Simulation summary

Q: What does r2SCAN+rVV10 give for rhombohedral FrK<sub>2</sub>Ag<sub>3</sub>Sb<sub>2</sub> (R-3m, rhombohedral)?
A: The main component V<sub>zz</sub> of the EFG tensor at Fr is -4.13 ×10²¹ V/m², the asymmetry parameter of the electric field gradient at Fr is 0.00, the main component V<sub>zz</sub> of the EFG tensor at K is 1.36 ×10²¹ V/m², the asymmetry parameter of the electric field gradient at K is 0.00, the K quadrupolar coupling constant C<sub>Q</sub> (absolute value) is 1.98 MHz and the highest NQR transition frequency for K is 0.990 MHz.